Simulation summary

| compound | system | theory | remark | result |
|---|---|---|---|---|
| clean Si(001)-(2×1) surface | reaction SiH3CH3(g) → SiH2CH3* + H* (dissociative adsorption) at neighbouring atoms of two dimers in one row (bare Si and bare Si), lateral cell area of 2.36 nm² | HSE06-D3(BJ)//r2SCAN+rVV10 | not checked against measurements | energy of adsorption before reaction, with negative values for bound states -0.74 eV |
| SiO2(101) (α-cristobalite) with a surface hydroxyl density of 4.9 nm⁻² in the form of single silanols | etch step (*CH2)2(*O)SiF + HCl(g) → (*CH2)(*O)SiClF + *CH3 (HCl breaking the Si-C back bond; CH2 in place of two of the site's O neighbours), A = 1.63 nm² per surface cell | RPBE//r2SCAN+rVV10 | not checked against measurements | energy of adsorption before the reaction step (negative if bound) -0.16 eV; energy of reaction, separated reactants to product 0.52 eV; energy change of reaction from isolated reactants to product, best site found 0.54 eV |
| (111) surface of germanium with every outermost atom terminated by a single fluorine atom | etch step (*Ge)3GeF + HF(g) → (*Ge)2GeF2 + *GeH (HF breaking the Ge-Ge back bond), 1.25 nm² slab model | RPBE//r2SCAN+rVV10 | not checked against measurements; a structure isn't fully relaxed | energy change on adsorption of the intact reactant (negative if bound) 0.13 eV; relative energy of the product (separated reactants = 0) 1.01 eV |
| otherwise hydrogen-terminated Si(110) surface | reaction Si2H6(g) → SiH3* + SiH3* (dissociative adsorption; SiH3 goes to the Ge atom and SiH3 to the Si atom) at two bonded surface atoms (bare Si and bare Ge), lateral cell area of 1.25 nm² | r2SCAN+rVV10 | not checked against measurements | energy of adsorption before reaction, with negative values for bound states -0.47 eV; product energy referenced to the separated reactants -2.27 eV |